Computed values

formula, system, method, remark, result
amorphous oxide of In and Zn in the atomic ratio 1:3, "O atom (neighbours Zn at 1.94 Å (which has 4 O), Zn at 2.02 Å (5 O), Zn at 2.03 Å (4 O), Zn at 2.07 Å (4 O)), pristine structure from quench run 2, 1 eV line broadening, absolute energy scale set by the measured peak of ZnO", LAK with a full core hole on r²SCAN geometries, not checked against measurements; a learned potential made the glass, "maximum cross-section σ_max of the 1st of 3 O K-edge absorption peaks 1.32 Mb; σ_peak (O K-edge, 2nd of 3 peaks) 0.42 Mb; O K-edge XANES peak cross-section (peak 3 of 3) 0.47 Mb"
bare NiAl(110), "surface Ni atom (bonded to 6 Al and 4 Ni, and to C of the adsorbate; 0.1 Å below the adsorbate-free surface's top heavy atom; one of 2 alike) beside reacted hexafluorobutadiene (split into 2 × F (on Al) and C4F4 (on Al and Ni)), coverage 1.08 per nm²", r²SCAN on r²SCAN+rVV10 geometries, other products may be lower, "initial-state Bader charge of Ni (no core hole) -1.25 e; Ni Bader charge (core-hole state, incl. hole charge) -0.52 e; initial-state Ni 2p3/2 CLS range over like atoms (max − min) 0.21 eV"
OH-terminated amorphous HfO₂ (6.7 OH nm⁻²), "tetrakis(dimethylamido)hafnium adsorbed on a full inhibitor layer of 3-hexyne (bound by hexyne + H* → C6H11*; 2.5 per nm²), slab cell with a surface area of 1.19 nm²", rev-vdW-DF2//r²SCAN+rVV10, not checked against measurements; one patch of a glass that a learned potential made, "molecular E_ads, negative for exothermic adsorption -0.67 eV"
bare Ru(0001) surface, "Cl atom (bonded to Si) of intact adsorbed SiCl4, adsorbed at an areal density of 0.99/nm²", r²SCAN ΔSCF on r²SCAN+rVV10 geometries, "not checked against measurements; at best metastable, as a reacted form is lower; a charge-transfer final state, so the main line may lie higher", ΔBE(Cl 2p3/2) vs. Cl bonded to Si in SiCl₄(g) (adsorbate-free surface work function Φ added) -0.85 eV; electronic relaxation part of the work-function-corrected chlorine 2p3/2 XPS shift vs. Cl attached to Si in SiCl₄ vapour (Φ of the adsorbate-free surface added) -2.26 eV
polar orthorhombic (Pca21) HfO2 with Be on 3.12% of the cation sites and compensating vacancies on 1.56% of the O sites, "(001) film at -2% biaxial strain, one quasi-random Hf31BeO63 cell", r²SCAN, not checked against measurements, "εr^S (static, mean) 20.2; static relative permittivity εr along the film normal at constant strain 21.7; mean electronic dielectric constant 4.65; static dielectric constant along the long a axis at fixed strain 17.7; b-axis static k value at fixed strain 21.2; κ along the polar axis c (static, fixed strain) 21.7"
Zn substituting for one Rh atom at a depth of 2.2 Å in Rh(111), -, BEEF-vdW on rescaled rev-vdW-DF2 geometries, the same calculation in rev-vdW-DF2 missed its lab check on pure metals, substitutional energy of Zn at the Rh site (μ_Zn and μ_Rh from the pure solids) -0.63 eV; energy of segregation from the corresponding site 4.3 Å deep to this site (negative if favorable) -0.30 eV
Mo(c-CCHCHCHCH)* → Mo* + c-CCHCHCHCH* on Mo(110), -, optB88-vdW//rev-vdW-DF2, the same calculation in rev-vdW-DF2 missed its lab check; the saddle has no imaginary mode on a rigid slab, energy barrier for the surface reaction from the adsorbed initial state 0.14 eV
single HCl molecule on a suspended graphene membrane with a nanopore left by one missing six-membered ring and 6 nitrogen atoms replacing the rim carbons, in the van der Waals well, r²SCAN+rVV10, -, Cl-H bond length in the molecule 1.294 Å; maximum displacement magnitude u_max among sheet atoms 0.02 Å; net magnetic moment 0.00 Bohr magnetons
reaction HCl* + O* → OH* + Cl* on Mo/Si-terminated tetragonal MoSi2(110), -, r²SCAN+rVV10//rev-vdW-DF2, the same calculation in rev-vdW-DF2 missed its lab check; the saddle has no imaginary mode on a rigid slab, transition-state energy relative to the separately adsorbed reactants 0.23 eV
reduced-density amorphous InGaZnO₄ (ρ = 5.24 g cm⁻³), "Ga atom (with a share of the trapped electrons; neighbours O at 1.92, 2.01 and 2.09 Å; nearest metal Zn at 2.44 Å; 1.55 Å from the defect) at an O vacancy (charge 0; the missing O was bonded to 2 Ga and 1 Zn; nearest metals Zn at 1.5 Å, Ga at 1.5 Å, Ga at 2.6 Å, In at 3.3 Å and In at 3.8 Å)", r²SCAN, a learned potential made the glass; includes a lasting rearrangement of the glass, excess s-electron population in the atomic sphere over that of the same atom in the absence of the defect 0.24
alpha-aluminium oxide, "O interstitial next to Si incorporated on the Al sublattice (Oᵢ–Si_Al), charge state -1", r²SCAN, such values missed their lab check, "initial-state ΔBE(O 1s) vs. defect-free crystal (single atom at r = 3.9 Å from defect center) -1.25 eV; initial-state ΔBE(O 1s) vs. defect-free crystal (single atom at r = 4.0 Å from defect center) -0.14 eV; initial-state O 1s BE shift vs. pristine bulk (one atom at 4.1 Å from the defect center, lower-valued of 2 distinct environments there) -0.81 eV; initial-state O 1s core-level shift (CLS, binding-energy scale) from pristine bulk for one atom in the shell 4.1 Å from the defect center, higher in value of the shell's 2 site classes 0.35 eV; initial-state ΔBE(O 1s) vs. defect-free crystal (single atom at r = 4.4 Å from defect center) -0.68 eV; initial-state ΔBE(O 1s) vs. defect-free crystal (single atom at r = 5.2 Å from defect center) 0.58 eV"
polar Pca2₁ phase of ZrO₂ with 3.12 cat.% Ca and 6.25 cat.% Ta, "no applied stress, random alloy modelled by one Zr₂₉Ta₂CaO₆₄ SQS, single-domain, axis convention: 1 the longest axis, 3 parallel to P on the fluorite-referenced branch", r²SCAN+rVV10, not checked against measurements, elastic constant C44 86 GPa; elastic constant C55 88 GPa; elastic constant C66 125 GPa